Simulation summary

PET-OMat-S+D3(BJ) (machine-learned potential) gives In₃AlGa₂N₆ (P31m) a volume of 13.4 Å³/atom.

PBE predicts that HZO (HfZrO₄) (Pmmn) has a calculated band gap of 4.20 eV.